DFT results

isolated cobalt adatom at an A step on Co(0001) by r2SCAN+rVV10 => adatom energy at the step bottom relative to the terrace -0.585 eV
amorphous InGaZnO4, Zn atom (bonded to 4 O; to 5 O without the defect; 2.30 Å from the defect) at an O vacancy holding one H (charge -1; as H on metal; the missing O was bonded to 1 In, 1 Ga and 2 Zn; nearest metals Ga at 2.0 Å, In at 2.1 Å, Zn at 2.3 Å, Zn at 2.4 Å and In at 3.6 Å) by HSE06 on r2SCAN geometries (remark: such values missed their lab check; a learned potential made the glass; it may ionize in a larger cell; metals trap two of the electrons, and in HSE06 such forms are almost never as stable as charge +1; the sign means little, as η is near 1) => ⁶⁷Zn quadrupole coupling constant (C_Q) -29.6 MHz
the gas-phase reaction GaH2(vinyl) → GaH3 + C2H2 by PBE0-D3(BJ) (remark: not checked against measurements) => enthalpy of activation, ΔH‡, at T = 298 K for one step 203.9 kJ mol⁻¹, single-step entropy of activation, ΔS‡, at 298 K and 1 bar -7 J/(mol K)
bare C54-TiSi2(001), reaction H2 → H* + H*, 1.57 nm² cell by r2SCAN+rVV10 (remark: this method missed its lab check on barriers; the slab has a lower form) => ΔE‡ (from the adsorbed state) 0.38 eV, saddle-point energy relative to the isolated reactants -0.05 eV
silicon (No. 227), ordered substitutional alloy with Ti occupying 1/16 of the Si sites, Si15Ti (F-43m), uncharged cell, pure shear stress on (111) along [11-2], other stresses zero by r²SCAN => bond length d of the most stretched Si–Si pair at a shear strain of 0% 2.352 Å, bond length d of the most stretched Si–Si pair at a shear strain of 1.4% 2.355 Å, bond length d of the most stretched Si–Si pair at a shear strain of 3.5% 2.361 Å, bond length d of the most stretched Si–Si pair at a shear strain of 7% 2.372 Å, bond length d of the most stretched Si–Si pair at a shear strain of 10.5% 2.384 Å, bond length d of the most stretched Si–Si pair at a shear strain of 14% 2.397 Å
a-SiO2 with a surface OH coverage of 4.1 per nm², reaction O-H* + HfCp(NMe2)3 → O-Hf(C5H5)(NMe2)2* + HNMe2 (HfCp(NMe2)3 = (cyclopentadienyl)tris(dimethylamido)hafnium) at a full inhibitor layer of benzotriazole (bound by benzotriazole + OH* → C6H4N3* + H2O; 2.1 per nm²), less one molecule per cell,, in-plane cell area 1.45 nm² by optB88-vdW//r2SCAN+rVV10 (remark: not checked against measurements; from a constrained structure, not a true saddle; one patch of a glass that a learned potential made; the reference layer relaxed to a lower form; the slab has a lower form) => saddle-point energy relative to the isolated reactants -1.27 eV, transition-state destabilization by the inhibitor (positive if raised), inhibited minus uninhibited surface at their respective best sites 0.63 eV
gas-phase reaction SiFBrI⁻ → SiFBr + I⁻ by ωB97M-V//ωB97X-D3(BJ) (remark: not checked against measurements) => 0 K dissociation energy 1.34 eV
gas-phase dissociation AlH(OMe)2 → AlH(OMe) + OCH3 by CCSD(T)//ωB97X-D3(BJ) (remark: not checked against measurements) => 0 K bond dissociation energy 5.00 eV
SiH2CH3(a) → CH3(a) + SiH2(a), CoSi(100), Co/Si termination by harmonic transition-state theory on r2SCAN+rVV10//rev-vdW-DF2 (remark: the same calculation in rev-vdW-DF2 missed its lab check on barriers; the slab's lower magnetic state isn't used) => log10(k_f/s⁻¹) at 200 °C 3.9, log10(k_f/s⁻¹) at 300 °C 5.3, log10(k_f/s⁻¹) at 400 °C 6.3, log₁₀(k_−1/s⁻¹), reverse step, per site with θ = 1 for each reacting adsorbate, T = 300 °C 6.8
amorphous In-Ga mixed oxide with a molar In-to-Ga ratio of 1:5, O atom (neighbours Ga at 1.85 Å (which has 4 O), Ga at 1.93 Å (5 O), Ga at 1.99 Å (5 O); 1.76 Å from the defect) at an O vacancy (charge +1; the missing O was bonded to 3 Ga; nearest metals Ga at 1.5 Å, Ga at 2.4 Å, Ga at 2.7 Å, Ga at 2.8 Å and Ga at 3.1 Å) by LAK on r2SCAN geometries (remark: not checked against measurements; a learned potential made the glass; it may ionize in a larger cell; this form is never the stable one in HSE06) => one-third of the trace of the ¹⁷O hyperfine tensor -66.2 MHz, ¹⁷O hyperfine tensor eigenvalue closest to zero -59.5 MHz, ¹⁷O hyperfine principal value (intermediate in magnitude) -59.6 MHz, ¹⁷O hyperfine principal value (largest in magnitude) -79.7 MHz
isolated neutral N–Zr atom pair, lowest electronic state found, head-on collision, vs. center-of-mass energy by scalar-relativistic MP2 (remark: not checked against measurements; less sure, as one determinant describes the pair poorly) => distance of closest approach at 100 eV 0.826 Å
baddeleyite-type hafnium oxide, substitutional Ti on the Hf site paired with an interstitial H atom, energetically preferred configuration in each charge state by HSE (remark: not checked against measurements) => formation energy relative to the unstrained crystal at -1.5% hydrostatic volume strain, charge +1, Fermi energy at the valence band edge -69 meV, formation energy relative to the unstrained crystal at +1.5% hydrostatic volume strain, charge +1, Fermi energy at the valence band edge 51 meV, change in defect formation energy at -2% biaxial strain in the (001) plane for charge state +1, with the Fermi level at the VBM -248 meV, change in defect formation energy at +2% biaxial strain in the (001) plane for charge state +1, with the Fermi level at the VBM 118 meV, ΔE_f (q = +1, E_F = E_VBM) at -1% strain under uniaxial stress along [100] -46 meV, ΔE_f (q = +1, E_F = E_VBM) at +1% strain under uniaxial stress along [100] 43 meV
a-Ga2O3, O atom (bonded to 3 Ga at 1.83 to 1.96 Å), defect-free, melt-quenched sample 1 by r²SCAN (remark: such values missed their lab check; a learned potential made the glass) => NQCC C_Q for ¹⁷O 5.74 MHz, asymmetry parameter of the nuclear quadrupole interaction 0.83
Si nitride Si-N scission by HCl (Si(NHSiH3)2F-NHSiH3 cluster, aqueous phase), 1 M pre-complexed etchant, +3 explicit H2O, associative route by ωB97M-V/SMD//B3LYP-D4 (remark: this method missed its lab check) => electronic energy of the reactant complex relative to the isolated reactants -37.1 kJ mol⁻¹, E_el(TS1, Si-Cl formation) − E_el(separated reactants) -28.5 kJ mol⁻¹, ΔE_el(separated reactants → intermediate adduct) -37.2 kJ mol⁻¹, electronic energy of the second transition state (Si–N bond breaking) with respect to the isolated reactants -3.5 kJ mol⁻¹, E_elec(PC) rel. to isolated reactants -55.8 kJ mol⁻¹
ThCr2Si2-type BaRu2As2 (No. 139), r2SCAN-optimized geometry by GGA-PBEsol => Fermi velocity averaged over the Fermi surface 4.67 ×10⁵ m/s
beta-silicon nitride, substitutional Sb on the Si site, spin state with total moment 1 μB for defect charge -2 and 0 μB for defect charge -3 by HSE (remark: it has rearranged away from the named sites) => total mass-weighted distortion ΔQ (-2/-3) 4.36 amu^½ Å, largest atom displacement on changing charge state, -2/-3 0.74 Å
freestanding (001)-oriented monoclinic ZrO2 (P21/c) thin film with a thickness of 6 cation layers, each surface carrying 2 added HCl per 27 Å² by one-shot HSE06 on r2SCAN+rVV10 orbitals and geometries (remark: not checked against measurements; sensitive to the arrangement of H; the k-mesh can miss a band edge) => energy from the valence band maximum to the vacuum level (average of both surfaces) 8.80 eV, mean of the top- and bottom-surface EAs 4.27 eV, theoretical band gap (counting any surface states) 4.54 eV
(110) face of bare tungsten, ordered monolayer of the phosphonic acid C2H7O3P (R-PO(OH)2 → RPO3H* + ½ H2, R = ethyl), 4.04 molecules/nm², 2 per cell by r2SCAN+rVV10 on rev-vdW-DF2 geometries (remark: not checked against measurements) => monolayer formation energy per molecule from the uncoated substrate and the vapor (negative values favorable) -3.05 eV, substrate work function before coating 5.02 eV
gaseous AlMe2Et⁻, doublet, anion of: ethyldimethylaluminium by ωB97X-D3(BJ) (remark: the ion is at best metastable) => min. Al-C distance (centre to ligand) 2.016 Å, center-to-ligand d_max(Al–C) 2.021 Å, carbon–aluminum–carbon angle 110 degrees
zinc-blende aluminum arsenide (No. 216), interstitial C atom, chemical potentials referenced to the elemental phases by HSE (remark: a lower state may be missing; not checked against measurements) => defect formation enthalpy with the Fermi energy at midgap 4.67 eV, lowest-formation-energy charge state at midgap 0.00 e, formation energy at the VBM for charge state +1 4.10 eV, formation energy at the VBM for charge state 0 4.67 eV, formation energy at the VBM for charge state -1 6.04 eV, formation energy at the VBM for charge state -2 7.76 eV
one W atom on a free-standing 1H-MoSe2 sheet missing one complete MoSe_6 trigonal prism, most stable binding configuration by r2SCAN+rVV10 => vertical distance from the sheet midplane 0.33 Å, Bader charge of W 0.84 e, Hirshfeld magnetic moment of W 0.00 μ_B, total spin moment of the cell 2 μ_B, distance of closest approach between W and Se atoms 2.54 Å, distance of closest approach between W and Mo atoms 2.66 Å
gaseous HfCl4(NCMe), name: (acetonitrile)tetrachlorohafnium by ωB97X-D3(BJ) => zero-point vibrational energy (ZPVE) 1.421 eV
amorphous Zr2Al2O7, reaction Al-O + NH3 → Al-NH2 + H-O of one molecule with one Al-O bond, at one 1.79 Å bond picked for a low product, with the attacked Al bonded to 4 O, and the leaving O to 2 Al and 1 Zr at angles of 112° and 135° to the bond by r2SCAN on r2SCAN+rVV10 geometries (remark: barely checked against measurements; a learned potential made the glass; other bonds change too; probably about 0.2 eV too low, to judge by coupled cluster on molecules; the search is unsure in glasses with a metal; the attacked bond doesn't fully break) => energy of the transition state with respect to the separated reactants (free molecule and glass) 2.27 eV
gaseous N,N'-di-tert-butylacetamidine (HtBu-amd), C atom (bonded to N and 3 C; C-N 1.47 Å, C-C 1.53 Å), molecule in vacuo by r2SCAN on r2SCAN+rVV10 geometries => Bader charge on C in the ground state 0.42 e, Bader charge of C with the core hole (hole charge included) -0.67 e